First-principles data

| Crystal | Space group | System | Theory | Cleaving energy [J m-2] |
|---|---|---|---|---|
| 2H-tin disulfide | #164 | nanosheet, number of layers: 2 | r2SCAN+rVV10 | 0.3 |
| bismuth telluride (Bi2Te3) | #166 | nanosheet, number of layers: 3 | MACE-MPA-0+D3(BJ) (machine-learned potential) | 0.5 |